| formula | space group | case | method | remark | E_surf [J/m²] |
|---|---|---|---|---|---|
| Ag8Sb | I4/mmm | (100) surface, 8.7 Å film | HSE06 | doubtful: it includes the strain energy of another functional's geometry | 0.80 |
| FeF2 | C2/m | (110) surface, 12.0 Å film | WC | not the ground state; doubtful: it includes the strain energy of another functional's geometry | 0.40 |